Computed values

Formula, Space group, Case, Functional, Remark, Result
ZrCo3B2, P6/mmm, r2SCAN structure, HSE06 + Boltzmann transport with a constant mean free path, the same calculation in r2SCAN missed its lab check; the lattice has imaginary phonons at 295 K in one or more functionals; the mean Hall coefficient's sign depends on the scattering that is assumed; so anisotropic that a polycrystal's value can lie far from the mean, apparent charge-carrier density from the modulus of the mean Hall constant at 295 K 9.10 ×10²² cm⁻³
hexagonal Ni2HfSb, No. 194, r2SCAN structure, LAK + Boltzmann transport with a constant mean free path, the same calculation in r2SCAN missed its lab check; so anisotropic that a polycrystal's value can lie far from the mean, apparent charge-carrier density from the modulus of the mean Hall constant at 295 K 1.73 ×10²² cm⁻³; μ_H(295 K) per nm of mean free path 2.32 cm² V⁻¹ s⁻¹
hexagonal HfReSi, No. 189, r2SCAN structure, HSE06 + Boltzmann transport with a constant mean free path, the same calculation in r2SCAN missed its lab check; so anisotropic that a polycrystal's value can lie far from the mean, apparent charge-carrier density from the modulus of the mean Hall constant at 295 K 0.425 ×10²² cm⁻³; μ_H(295 K) per nm of mean free path 4.09 cm² V⁻¹ s⁻¹
Heusler Ni2VGa, -, r2SCAN structure, HSE06 + Boltzmann transport with a constant mean free path, the same calculation in r2SCAN missed its lab check; the lattice has imaginary phonons at 295 K in one or more functionals, apparent charge-carrier density from the modulus of the mean Hall constant at 295 K 2.26 ×10²² cm⁻³; μ_H(295 K) per nm of mean free path 2.41 cm² V⁻¹ s⁻¹
W2N, I41/amd, r2SCAN structure, r²SCAN with spin–orbit coupling + Boltzmann transport with a constant mean free path, the same calculation in r2SCAN missed its lab check; the lattice has imaginary phonons at 295 K in one or more functionals, apparent charge-carrier density from the modulus of the mean Hall constant at 295 K 2.94 ×10²² cm⁻³; μ_H(295 K) per nm of mean free path 2.32 cm² V⁻¹ s⁻¹
B2 LaMg, Pm-3m, r2SCAN structure, r²SCAN + Boltzmann transport with a constant mean free path, this method missed its lab check, apparent charge-carrier density from the modulus of the mean Hall constant at 295 K 6.91 ×10²² cm⁻³; μ_H(295 K) per nm of mean free path 0.564 cm² V⁻¹ s⁻¹
Li2PdH2, I4/mmm, r2SCAN structure, PBEsol + Boltzmann transport with a constant mean free path, the same calculation in r2SCAN missed its lab check; so anisotropic that a polycrystal's value can lie far from the mean, apparent charge-carrier density from the modulus of the mean Hall constant at 295 K 1.15 ×10²² cm⁻³; μ_H(295 K) per nm of mean free path 1.60 cm² V⁻¹ s⁻¹
LuPtSi, Pnma, "r2SCAN structure, axes b < a < c", HSE06 + Boltzmann transport with a constant mean free path, the same calculation in r2SCAN missed its lab check; so anisotropic that a polycrystal's value can lie far from the mean, apparent charge-carrier density from the modulus of the mean Hall constant at 295 K 2.13 ×10²² cm⁻³; μ_H(295 K) per nm of mean free path 1.69 cm² V⁻¹ s⁻¹
tetragonal Y2MgGe2, No. 127, r2SCAN structure, r²SCAN + Boltzmann transport with a constant mean free path, "this method missed its lab check; the bands' parts of the mean Hall coefficient nearly cancel, so unequal scattering could change even its sign", apparent charge-carrier density from the modulus of the mean Hall constant at 295 K 1.58 ×10²² cm⁻³; μ_H(295 K) per nm of mean free path 1.12 cm² V⁻¹ s⁻¹
B11 TiCu, -, r2SCAN structure, PBEsol + Boltzmann transport with a constant mean free path, the same calculation in r2SCAN missed its lab check, apparent charge-carrier density from the modulus of the mean Hall constant at 295 K 7.64 ×10²² cm⁻³; μ_H(295 K) per nm of mean free path 0.759 cm² V⁻¹ s⁻¹
tetragonal BaAg2Sn2, No. 139, r2SCAN structure, PBEsol + Boltzmann transport with a constant mean free path, the same calculation in r2SCAN missed its lab check, apparent charge-carrier density from the modulus of the mean Hall constant at 295 K 14.6 ×10²² cm⁻³; μ_H(295 K) per nm of mean free path 0.255 cm² V⁻¹ s⁻¹
Nb7Ru6B8, P6/m, r2SCAN structure, PBEsol + Boltzmann transport with a constant mean free path, the same calculation in r2SCAN missed its lab check; so anisotropic that a polycrystal's value can lie far from the mean, apparent charge-carrier density from the modulus of the mean Hall constant at 295 K 1.94 ×10²² cm⁻³; μ_H(295 K) per nm of mean free path 1.44 cm² V⁻¹ s⁻¹
YNiGa2, Cmcm, "r2SCAN structure, axes a < c < b", r²SCAN with spin–orbit coupling + Boltzmann transport with a constant mean free path, the same calculation in r2SCAN missed its lab check; so anisotropic that a polycrystal's value can lie far from the mean, apparent charge-carrier density from the modulus of the mean Hall constant at 295 K 2.51 ×10²² cm⁻³; μ_H(295 K) per nm of mean free path 1.40 cm² V⁻¹ s⁻¹
orthorhombic Mo2Ni6P3, No. 59, "r2SCAN structure, axes a < c < b", LAK + Boltzmann transport with a constant mean free path, the same calculation in r2SCAN missed its lab check, apparent charge-carrier density from the modulus of the mean Hall constant at 295 K 1.04 ×10²² cm⁻³; μ_H(295 K) per nm of mean free path 2.70 cm² V⁻¹ s⁻¹
orthorhombic YPt2Si, No. 62, "r2SCAN structure, axes c < b < a", HSE06 + Boltzmann transport with a constant mean free path, the same calculation in r2SCAN missed its lab check, apparent charge-carrier density from the modulus of the mean Hall constant at 295 K 0.943 ×10²² cm⁻³; μ_H(295 K) per nm of mean free path 2.57 cm² V⁻¹ s⁻¹
cubic SrPtGe, No. 198, r2SCAN structure, PBEsol + Boltzmann transport with a constant mean free path, the same calculation in r2SCAN missed its lab check, apparent charge-carrier density from the modulus of the mean Hall constant at 295 K 0.572 ×10²² cm⁻³; μ_H(295 K) per nm of mean free path 2.63 cm² V⁻¹ s⁻¹